crystal & system & theory & remark & activation barrier in the forward direction [eV] & ETS − EFS [eV] & ΔE = E_final − E_initial [eV] \\
\hline
Si_2O≡Si dangling bond near the Si(001)/SiO2 interface & 1.2 Å into the Si from interface 1, total charge 0, reaction: Si-F + H2O → Si-OH + HF & r2SCAN+rVV10 & one path at one site in one model; not checked against measurements & 1.51 & 1.10 & 0.41 \\